Computed values

GeSiO4 in Cmmm, +0.8% biaxial strain in the (010) plane by MACE-MPA-0 (machine-learned potential) -> strain energy per atom 2.546 meV per atom, half-trace of the in-plane stress tensor (compression negative) 5.651 GPa
corundum-type V2O3 by PET-OMat-S (machine-learned potential) (remark: without LO-TO splitting) -> highest Γ-point phonon frequency 659 cm-1
Mg2NiPd3Al2 in I4mm by LAK (remark: doubtful: it includes the strain energy of another functional's geometry) -> E_form -0.62 eV atom⁻¹
half-Heusler ScAuSn in F-43m by MACE-MPA-0 (machine-learned potential) -> E_form -0.75 eV atom⁻¹
InGaS2 in I4/mcm by PBEsol -> E_form -0.60 eV atom⁻¹
Na3Tl2InO6 in C2/m by PBEsol -> m_e* 0.24 mₑ
YHfTaO6 in P42nm by MACE-MPA-0+D3(BJ) (machine-learned potential) -> E_form -3.51 eV atom⁻¹
Hf2SiB6 in P6/mmm by PBEsol (remark: without LO-TO splitting) -> highest Γ-point phonon frequency 895 cm-1
SnMoS2Se2 in P-6m2 by optB86b-vdW (remark: without LO-TO splitting) -> highest Γ-point phonon frequency 362 cm-1
BaYNO in P4/mmm by TPSS -> E_form -1.84 eV atom⁻¹
LaLiSTe in R-3m, -0.75% biaxial strain in the (10-10) plane by SevenNet-0 (machine-learned potential) -> lowest zone-centre optic mode frequency (negative when imaginary) 47.16 cm-1
HfRuAl2 in F-43m by PBEsol -> E_form -0.47 eV atom⁻¹